First-principles data

With HSE06 ΔSCF on r²SCAN+rVV10 geometries, we obtain for a surface O atom (bonded to O and 2 Ti; 1.8 Å below the adsorbate-free surface's top heavy atom; one of 2 alike) beside reacted XeF2 (split into Xe (with no bond to the surface) and 2 × F (on Ti)) on bare (101) surface of anatase TiO$_{2}$ (at a coverage of 0.86/nm²) (remark: its lab check passed, but had no case like this; other products may be lower; less sure, as electrons probably drifted into a level that the hole pulls down) an O 1s core ionization energy (relative to the vacuum level of the surface with no adsorbate, calibrated using one experimental peak) of 538.12 eV and an O 1s binding energy shift relative to the substrate peak of 2.48 eV. Calculations on the reaction Ga(NMe2)* + F* + Ga(NMe2)3(g) → Ga(NMe2)2* + GaF(NMe2)2(g) at a top Ga atom (originally bonded to 6 F) on GaF$_{3}$(01$\bar{1}$2) (6-fold coordinated site) (cell area 2.01 nm²) with HSE06-D3(BJ)//r²SCAN+rVV10 (remark: not checked against measurements; a state may be metastable) yield a reaction energy of the ligand's uptake of -0.28 eV. Calculations on an O atom (bonded to 1 In and 3 Ga; 2.57 Å from the defect) at an O vacancy (charge 0; the missing O was bonded to 1 In and 2 Ga; nearest metals Ga at 1.2 Å, In at 2.2 Å, Ga at 2.6 Å, Ga at 2.8 Å and Ga at 3.5 Å) in amorphous oxide of In and Ga in the atomic ratio 1:2 with r2SCAN meta-GGA (remark: such values missed their lab check; a learned potential made the glass) yield a ¹⁷O QCC (C_Q) of 2.66 MHz and a quadrupolar asymmetry parameter η$_{Q}$ of 0.52. Calculations on the 12 O atoms (those within 4 Å of the defect) at an O vacancy (charge +2; the missing O was bonded to 3 Ga; nearest metals Ga at 2.0 Å, Ga at 2.1 Å, Ga at 2.7 Å, Ga at 2.9 Å and Ga at 3.3 Å) in amorphous Ga-Zn oxide (Ga:Zn = 5:1) with r2SCAN meta-GGA (remark: not checked against measurements; a learned potential made the glass; includes a lasting rearrangement of the glass; without the cell's charged background, about 0.2 eV higher per unit of positive charge) yield a mean initial-state O 1s core-level shift (CLS) in binding energy vs. the same atoms without the defect of 0.09 eV. Calculations on the reaction in water with H$_{2}$O and Zr(OH)$_{3}$(OZrF$_{2}$(OH)) as reactants and ZrF$_{2}$(OH)$_{2}$ and Zr(OH)$_{4}$ as products (in pure water, 1 M undissociated molecules, continuum solvation only) with DLPNO-CCSD(T)/CBS//B3LYP-D4 plus ωB97M-V/SMD solvation (remark: checked against only a few measurements) yield a G(products) − G(reactants) at 25 °C of 12.6 kJ/mol. With binary-encounter-Bethe (BEB) theory on G0W0 levels//ωB97X-D3(BJ), we obtain for gaseous InMe2(PH3) (name: dimethyl(phosphine)indium) (remark: this method missed its lab check) a maximum total electron ionization cross section σ$_{max}$ of 17.2 Å². Calculations on the gas-phase dissociative ionization e⁻ + SbCl2(OtBu) → SbCl(OtBu)⁺ + Cl + 2 e⁻ with r²SCAN-D4//ωB97X-D3(BJ) (remark: not checked against measurements) yield a 0 K thermochemical threshold energy of 10.85 eV. Calculations on Si-C bond breaking by OH⁻ in the water-solvated Si(OH)$_{3}$-CH$_{3}$ cluster model of a low-permittivity organosilicate (no additional explicit H2O molecules, 1 mol/L etchant, associative route) with ωB97M-V/SMD//B3LYP-D4 (remark: this method missed its lab check; with so few waters the separated reactants lie too high, so the etchant seems too reactive) yield an electronic complexation energy (reactant complex minus separated reactants) of -75.7 kJ/mol, a ΔE‡_el (separated reactants → TS1, Si-O bond formation) of -26.8 kJ/mol, an electronic energy of the intermediate adduct with respect to the isolated reactants of -56.8 kJ/mol, a ΔE(TS2, Si–C cleavage + H transfer) vs. separated reactants of 36.6 kJ/mol and an electronic energy of the post-reaction complex with respect to the separated reactants of -157.4 kJ/mol. Calculations on the magnesium–gallium complex (MgAl–GaAl) in AlN (charge 0, spin 1/2, about Cs symmetry, nucleus: N with 3 Al at 1.84 to 1.88 Å and 1 Mg at 1.99 Å, 3.31 Å from the atom with the most spin, mean of 2 alike) with HSE06 hybrid DFT yield a ¹⁴N HFC principal value A$_{ii}$ (lowest in magnitude) of -0.59 MHz, a ¹⁴N principal hyperfine coupling constant (middle by magnitude) of -0.60 MHz, a ¹⁴N HFC tensor principal value of greatest magnitude of 6.24 MHz and a core spin-polarisation contribution to the ¹⁴N Fermi contact term of -2.19 MHz. Calculations on layered hexagonal (held flat) AlN with Ca on 16.7% of the cation sites and Si on 16.7% of the cation sites (clamped to the wurtzite phase's (0001) plane at -1% biaxial strain, one quasi-random Al32Ca8Si8N48 cell) with r2SCAN meta-GGA (remark: not checked against measurements) yield an energy relative to the wurtzite film of 531.3 meV per formula unit. With r2SCAN meta-GGA, we obtain for iron on the hafnium site (FeHf) in ordered Hf$_{0.5}$Zr$_{0.5}$O$_{2}$ in Pc (total spin moment of 6 μB in the 0 charge state and 5 μB in the -1 charge state) (remark: the same atoms are lower as another defect; the spin is unsure; this method missed its lab check) a (0/1-) CTL above the VBM of 0.22 eV and a (0/1-) CTL below the CBM of 4.25 eV. With HSE06 hybrid DFT, we obtain for As≡Si3 in place of •Si≡Si3 near the (001) Si/HfO$_{2}$ interface (0.6 Å below the upper HfO$_{2}$/Si(001) interface (interface 1), in the Si) (remark: one site in one model; shallow levels aren't counted) a single stable charge state over the full range of E$_{F}$ in the Si gap of 0.00 e.